Simulation summary

Sr2CaMg intermetallic in P4mm was studied in DFT (r2SCAN), where its field gradient Vzz (Ca) equals 0.66 ×10²¹ V/m², its field gradient's asymmetry (Ca) equals 0.00, its quadrupole coupling size (Ca) equals 0.655 MHz, its highest NQR line (Ca) equals 0.140 MHz, its field gradient Vzz (Mg) equals 0.13 ×10²¹ V/m² and its field gradient's asymmetry (Mg) equals 0.00.